Computed values

Crystal  System  Functional  Remark  Result
clean c-TaN(100) with a distorted structure  F atom (bonded to Ta of the surface; F-surface Ta 1.91 Å; one of 2 alike) of reacted NF3 (split into N (on Ta) and 3 × F (on Ta)), coverage 0.65 per nm²  r²SCAN ΔSCF on r²SCAN+rVV10 geometries  not checked against measurements; the thin slab distorts; the surface is metastable, as it has a lower form; the slab is probably too thin, so it may be 0.4 eV off; other products may be lower  F 1s binding energy shift relative to F bonded to N in gas-phase NF3 (work function of the adsorbate-free surface added) -7.38 eV; F 1s XPS shift due to initial-state effects, relative to N-bound F in NF3 vapor, after adding the work function of the surface without adsorbate -4.24 eV; final-state relaxation contribution to the F 1s chemical shift from fluorine bonded to nitrogen in the free NF3 molecule, vacuum-referenced by adding the adsorbate-free surface's work function -3.14 eV
the aqueous equilibrium [Ce(SO4)(H2O)7]⁺ ⇌ [Ce(SO4)(OH)(H2O)6] + H⁺  ligand, in any protonation state: sulfate  ωB97M-V/C-PCM//B3LYP-D4 with no outer waters and a literature proton hydration energy  the same calculation in ωB97M-V/SMD missed its lab check  acid dissociation constant (pKa) at 25 °C 3.9
α-cristobalite SiO2(101) slab bearing 4.9 NH2 per square nanometer of surface  band of the rock of NH2 bonded to Si (one mode per cell) at the reacting site before the step N-H* + SiMe3(NMe2) → N-SiMe3* + HNMe2, 1.6 nm² cell  GGA-PBEsol  such values missed their lab check in r2SCAN+rVV10; one of several forms of this termination  harmonic frequency 917 cm^-1
surface dissociation step CH3N(CH3)CH2CHN(CH2)CH3* + * → CH3N(CH3)CH2CHN(CH)CH3* + H* on Al/Co-terminated CoAl(110)  -  optB88-vdW//rev-vdW-DF2  the same calculation in rev-vdW-DF2 missed its lab check  Ea from the adsorbed reactant 0.61 eV
surface dissociation step SiCl2I2* + * → SiCl2I* + I* on Co/Si-terminated CoSi(100)  -  harmonic transition-state theory on optB88-vdW//rev-vdW-DF2  the same calculation in rev-vdW-DF2 missed its lab check on barriers  300 °C reverse rate constant per site at unit coverages, log10(k/s⁻¹) -1.7; common logarithm of the reaction probability per molecule striking the surface from the gas at 300 °C 0.0
V_O defect in the interface region of a-Al2O3 on a-InGaZn4O7  0.2 Å into the amorphous InGaZn4O7 from interface 2, total charge 0, reaction: the O vacancy + H2 → 2 H on its cations  HISS  one path at one site in one model; an end point may not be fully relaxed; the path dips below its end; not checked against measurements  FS energy referenced to the separated reactants, neutral site and gas-phase H2 0.39 eV
adsorbed CHCHCH on the Si-terminated (111) surface of CoSi2 at a preadsorbed Si coverage of 16.1 atoms nm⁻²  1.12 nm² cell  rev-vdW-DF2  this method missed its lab check on clean surfaces  E_f (vs. CH4(g), H2(g)) 3.78 eV; ΔE_ads relative to the clean surface (positive = weaker adsorption) 0.57 eV
gaseous Si(OMe)3(StBu)⁺  doublet, cation of: (tert-butanethiolato)trimethoxysilane  ωB97X-D3(BJ)  -  E_ZPE 6.923 eV
gas-phase dissociative electron attachment e⁻ + Et2S → CH3CH2SCH2CH2 + H⁻  parent molecule: diethyl sulfide  B2GP-PLYP-D3(BJ)//ωB97X-D3(BJ)  not checked against measurements  Eth (thermochemical, 0 K) 3.65 eV
an isolated pair of neutral N and Si atoms  lowest electronic state found, relative to the separate atoms  scalar-relativistic r²SCAN  not checked against measurements  energy relative to the separated atoms at R = 0.1 Å 7482.4 eV; energy relative to the separated atoms at R = 0.125 Å 5256.9 eV; energy relative to the separated atoms at R = 0.2 Å 2358.5 eV; energy relative to the separated atoms at R = 0.25 Å 1540.0 eV; energy relative to the separated atoms at R = 0.3 Å 1038.8 eV; energy relative to the separated atoms at R = 0.35 Å 717.0 eV
an adlayer of CHC on Ir(111)  1.03 nm² cell  RPBE//rev-vdW-DF2  the surface itself rearranges; at best metastable in rev-vdW-DF2; lies above a mixture of thinner and denser layers in rev-vdW-DF2  ΔEf per adsorbate at 7.8 nm^-2 vs. CH4(g) and H2(g), mean 4.08 eV
single W atom adsorbed on a free-standing 2H-WSe2 monolayer at +2% biaxial strain  -  rev-vdW-DF2  the same atoms are lower as another defect; such values missed their lab check  charge-state transition level (+/0) referenced to the VBM 0.16 eV; charge-state transition level (+/0) under the CBM 1.20 eV; ε(+1/0) − E_vac -5.24 eV; charge-state transition level (0/-) referenced to the VBM 1.27 eV; charge-state transition level (0/-) under the CBM 0.10 eV; ε(0/-1) − E_vac -4.14 eV